{"compound": "Cs2TiI2Br4", "space_group": "I4/mmm", "method": "r2SCAN+rVV10", "⟨q_Bader⟩(Cs) [e]": 0.85, "⟨q_Bader⟩(Ti) [e]": 1.89, "⟨q_Bader⟩(I) [e]": -0.55, "⟨q_Bader⟩(Br) [e]": -0.62}
{"compound": "Tl2Ba2USe6", "space_group": "C2/m", "method": "r2SCAN+rVV10", "⟨q_Bader⟩(Tl) [e]": 0.54, "⟨q_Bader⟩(Ba) [e]": 1.45, "⟨q_Bader⟩(U) [e]": 1.98, "⟨q_Bader⟩(Se) [e]": -0.99}
{"compound": "Hf5Si3", "space_group": "P63/mcm", "method": "DFT-r2SCAN", "⟨q_Bader⟩(Hf) [e]": 1.16, "⟨q_Bader⟩(Si) [e]": -1.94}
{"compound": "Ca2Ni3PdAs4", "space_group": "P-4m2", "method": "DFT-r2SCAN", "⟨q_Bader⟩(Ca) [e]": 1.42, "⟨q_Bader⟩(Ni) [e]": -0.10, "⟨q_Bader⟩(Pd) [e]": -0.40, "⟨q_Bader⟩(As) [e]": -0.54}
{"compound": "CaLaCuAl7", "space_group": "P4mm", "method": "DFT-r2SCAN", "⟨q_Bader⟩(Ca) [e]": 1.37, "⟨q_Bader⟩(La) [e]": 1.30, "⟨q_Bader⟩(Cu) [e]": -2.27, "⟨q_Bader⟩(Al) [e]": -0.06}
{"compound": "Ca3Au7Ga4", "space_group": "C2/m", "method": "DFT-r2SCAN", "⟨q_Bader⟩(Ca) [e]": 1.45, "⟨q_Bader⟩(Au) [e]": -0.83, "⟨q_Bader⟩(Ga) [e]": 0.36}
{"compound": "Sc5CSe4", "space_group": "I4/mmm", "method": "DFT-r2SCAN", "⟨q_Bader⟩(Sc) [e]": 1.62, "⟨q_Bader⟩(C) [e]": -2.20, "⟨q_Bader⟩(Se) [e]": -1.48}
{"compound": "GdPSe3S", "space_group": "P-1", "method": "r2SCAN+rVV10", "⟨q_Bader⟩(Gd) [e]": 1.89, "⟨q_Bader⟩(P) [e]": 0.73, "⟨q_Bader⟩(Se) [e]": -0.58, "⟨q_Bader⟩(S) [e]": -0.89}
{"compound": "Nb4Ir5Sb5", "space_group": "I-4", "method": "DFT-r2SCAN", "⟨q_Bader⟩(Nb) [e]": 1.44, "⟨q_Bader⟩(Ir) [e]": -1.40, "⟨q_Bader⟩(Sb) [e]": 0.25}
{"compound": "BaRhAuSb2", "space_group": "P4/nmm", "method": "r2SCAN+rVV10", "⟨q_Bader⟩(Ba) [e]": 1.28, "⟨q_Bader⟩(Rh) [e]": -0.77, "⟨q_Bader⟩(Au) [e]": -0.61, "⟨q_Bader⟩(Sb) [e]": 0.05}
{"compound": "Ni9Se8", "space_group": "Fm-3m", "method": "DFT-r2SCAN", "⟨q_Bader⟩(Ni) [e]": 0.37, "⟨q_Bader⟩(Se) [e]": -0.42}
{"compound": "Ag2CdSiSe2S2", "space_group": "Fmm2", "method": "DFT-r2SCAN", "⟨q_Bader⟩(Ag) [e]": 0.39, "⟨q_Bader⟩(Cd) [e]": 0.91, "⟨q_Bader⟩(Si) [e]": 2.44, "⟨q_Bader⟩(Se) [e]": -0.95, "⟨q_Bader⟩(S) [e]": -1.12}
{"compound": "Ti4CuGa3", "space_group": "P4/mmm", "method": "DFT-r2SCAN", "⟨q_Bader⟩(Ti) [e]": 1.01, "⟨q_Bader⟩(Cu) [e]": -1.13, "⟨q_Bader⟩(Ga) [e]": -0.97}
{"compound": "Ba4Ir3NbO12", "space_group": "R-3m", "method": "DFT-r2SCAN", "⟨q_Bader⟩(Ba) [e]": 1.63, "⟨q_Bader⟩(Ir) [e]": 1.57, "⟨q_Bader⟩(Nb) [e]": 2.78, "⟨q_Bader⟩(O) [e]": -1.17}
{"compound": "Cu3Al2(SeO3)6", "space_group": "P2_1/c", "method": "r2SCAN+U", "⟨q_Bader⟩(Cu) [e]": 1.28, "⟨q_Bader⟩(Al) [e]": 2.60, "⟨q_Bader⟩(Se) [e]": 2.12, "⟨q_Bader⟩(O) [e]": -1.21}
{"compound": "YNi2GeP", "space_group": "I4mm", "method": "DFT-r2SCAN", "⟨q_Bader⟩(Y) [e]": 1.73, "⟨q_Bader⟩(Ni) [e]": -0.19, "⟨q_Bader⟩(Ge) [e]": -0.41, "⟨q_Bader⟩(P) [e]": -0.92}
{"compound": "Cd2UOsO8", "space_group": "Cmmm", "method": "DFT-r2SCAN", "⟨q_Bader⟩(Cd) [e]": 1.41, "⟨q_Bader⟩(U) [e]": 2.99, "⟨q_Bader⟩(Os) [e]": 2.54, "⟨q_Bader⟩(O) [e]": -1.04}
{"compound": "Na3Tm2ScS6", "space_group": "C2/m", "method": "DFT-r2SCAN", "⟨q_Bader⟩(Na) [e]": 0.86, "⟨q_Bader⟩(Tm) [e]": 1.98, "⟨q_Bader⟩(Sc) [e]": 1.90, "⟨q_Bader⟩(S) [e]": -1.41}
{"compound": "Ba3Sr2Ag3", "space_group": "Cmcm", "method": "DFT-r2SCAN", "⟨q_Bader⟩(Ba) [e]": 0.91, "⟨q_Bader⟩(Sr) [e]": 1.02, "⟨q_Bader⟩(Ag) [e]": -1.59}
{"compound": "Sr2PtGa10", "space_group": "I4/mmm", "method": "DFT-r2SCAN", "⟨q_Bader⟩(Sr) [e]": 1.37, "⟨q_Bader⟩(Pt) [e]": -1.38, "⟨q_Bader⟩(Ga) [e]": -0.13}
{"compound": "VCuZn", "space_group": "Cmme", "method": "DFT-r2SCAN", "⟨q_Bader⟩(V) [e]": 0.35, "⟨q_Bader⟩(Cu) [e]": -0.39, "⟨q_Bader⟩(Zn) [e]": 0.04}
{"compound": "Gd2WO6", "space_group": "P2/c", "method": "DFT-r2SCAN", "⟨q_Bader⟩(Gd) [e]": 2.21, "⟨q_Bader⟩(W) [e]": 3.11, "⟨q_Bader⟩(O) [e]": -1.26}
{"compound": "C6H12N2O8S2", "space_group": "P-1", "method": "r2SCAN+rVV10", "⟨q_Bader⟩(C) [e]": 0.10, "⟨q_Bader⟩(H) [e]": 0.41, "⟨q_Bader⟩(O) [e]": -1.40, "⟨q_Bader⟩(N) [e]": -1.18, "⟨q_Bader⟩(S) [e]": 4.05}
{"compound": "Ag2Bi", "space_group": "Fd-3m", "method": "DFT-r2SCAN", "⟨q_Bader⟩(Ag) [e]": -0.10, "⟨q_Bader⟩(Bi) [e]": 0.21}